Simulation summary

| compound | symmetry | case | theory | remark | result |
|---|---|---|---|---|---|
| free pair of neutral phosphorus and bismuth atoms | - | lowest state found, E(AB) − E(A) − E(B) | scalar-relativistic CCSD(T) | not checked against measurements; lacks spin-orbit coupling, which matters here | V(r = 1 Å) 155.3 eV; V(r = 1.1 Å) 102.2 eV; V(r = 1.2 Å) 68.16 eV; V(r = 1.3 Å) 45.34 eV; V(r = 1.4 Å) 29.60 eV; V(r = 1.5 Å) 18.58 eV |
| reaction Hf(N(CH3)2)* → Hf* + N(CH3)2* on Si-terminated HfSi(210) (axes b < c < a) | - | - | RPBE//rev-vdW-DF2 | - | Ea from the adsorbed reactant 1.38 eV |
| amorphous InGaZnO4 | - | O atom (neighbours Ga at 1.80 Å (which has 4 O), Ga at 1.98 Å (5 O), In at 2.15 Å (6 O)), defect-free, quenched sample 6, 1 eV broadening, energy scale calibrated to ZnO's measured peak | LAK with a full core hole on r²SCAN geometries | such values missed their lab check; a learned potential made the glass | oxygen K-edge XAS onset (0.25 Mb cross-section threshold) 532.11 eV; intensity-weighted mean energy of the O K-edge absorption (528–548 eV) 538.64 eV; energy position of peak 1 of 4 in the O K-edge X-ray absorption near-edge structure 534.2 eV; energy of the 2nd of 4 peaks in the O K-edge XANES 537.5 eV; O K-edge absorption peak energy (3rd of 4 peaks) 540.7 eV; E_peak (O K-edge XAS, peak 4 of 4) 544.1 eV |
| α-cristobalite SiO2(101) with 4.9 F per nm² | - | ligand transfer F* + HI → I* + HF, which hands I to a top Si atom (originally bonded to 3 O and 1 F), 1.63 nm² cell | r²SCAN+rVV10 | - | Bader charge of the reacting Si atom in the activated complex 3.21 e; Bader charge of the reacting F atom in the activated complex -0.79 e; Bader charge of the reacting H atom in the activated complex 0.55 e; Bader charge of the reacting I atom in the activated complex -0.43 e |
| Ni6Si2B | P-62m | r2SCAN structure | LAK | - | vF (Fermi-surface average) 4.10 ×10⁵ m/s |
| oxygen vacancy complexed with NH in the vicinity of the SiO2/InGaZnO4 interface (both amorphous, model 2) | - | d_int = 1.2 Å (in a-InGaZnO4, from interface #1) | TASK | one site in one model; one charge is only metastable; the glass itself may hold the carrier; the same calculation in HSE06 missed its lab check | (+1/0) charge transition level above the a-InGaZnO4 VBM -0.46 eV |
| S-adsorbed Mo(100) (θ = 7.6 S/nm², initially adsorbate-free surface) | - | 0.79 nm² supercell | rev-vdW-DF2//r²SCAN+rVV10 | r2SCAN+rVV10 missed its lab check on level shifts; r2SCAN+rVV10's magnetism here may be an artefact | work function Φ 4.68 eV; shift in work function (ΔΦ) caused by the surface modification 0.32 eV |
| a-In–Ga–Zn–O with cation ratio In:Ga:Zn = 5:1:3 | - | Zn atom (bonded to 4 O; 2.82 Å from the defect) at interstitial H (charge -1; as H on metal; nearest metals In at 2.0 Å, In at 2.0 Å, Zn at 2.4 Å, Zn at 2.8 Å and In at 3.6 Å) | r2SCAN | such values missed their lab check; a learned potential made the glass; usually not the lowest form at this charge | ⁶⁷Zn quadrupole coupling constant (C_Q) 20.4 MHz; quadrupolar asymmetry 0.52 |
| bulk In2O3 | Ia-3 | etch reaction 1/2 In2O3(s) + 3 HCl(g) + NMe3(g) → InCl3(NMe3)(g) + 1.5 H2O(g) | rev-vdW-DF2//r²SCAN+rVV10 | only r2SCAN+rVV10 has a lab check's verdict; the last uptake includes an O atom's return to its site | energy of the overall reaction per atom removed -1.79 eV |
| Sn at the Cu(111)/Ta2N(0001) coincidence interface (trigonal Ta2N, Ta-terminated) | - | one impurity atom per 0.72 nm², near-coincidence match of 13:9 surface cells, in-plane rotation 13.9°, misfit accommodated by straining Ta2N -1.2% and -1.2% | RPBE | not checked against measurements; an idealized interface, with no sites tried inside the Ta2N | E_seg,min (from a bulk Cu substitutional site, negative if bound) -0.34 eV |
| B absorbed interstitially just under the Al-terminated RuAl(100) surface | - | B coverage of 1.4 atoms/nm², most favorable site 2.15 to 4.3 Å beneath the surface | rev-vdW-DF2 | - | largest atomic displacement in the host lattice 0.56 angstrom; lattice distortion energy of the host 1.63 eV |
| Si–O bond cleavage in Si(OSiH3)(OH)2-OSiH3 (SiO2 cluster model) by two HF molecules in aqueous solution | - | microsolvated by 3 additional H2O, c(preassociated etchant) = 1 mol/L, associative path | r²SCAN-D4/SMD//B3LYP-D4 | this method missed its lab check | complexation free energy at 25 °C (reactant complex minus separated reactants) 21.1 kJ/mol; Gibbs free energy difference ΔG at 25 °C of transition state 1 (Si-F formation accompanied by H transfer) with respect to the sum of the isolated reactants 55.5 kJ/mol; ΔG of the first intermediate (adduct) vs. separated reactants at 25 °C 34.9 kJ/mol; Gibbs free energy of the second intermediate (adduct) relative to the separated reactants at 25 °C 38.5 kJ/mol; Gibbs free energy of TS3 (Si-O bond cleavage) relative to the separated reactants at 25 °C 43.1 kJ/mol; ΔG(separated reactants → product complex) at 25 °C 14.0 kJ/mol |